Simulation summary

Ir(hfac)(CO)2 adsorbed on Ir(211) precovered with 4.4 Al per nm², 1.82 nm² cell, hfac: hexafluoroacetylacetonate by optB88-vdW//rev-vdW-DF2 (remark: the same calculation in rev-vdW-DF2 missed its lab check on clean surfaces; it may split as it lands) → ΔE_ads (negative for stable adsorption) -5.66 eV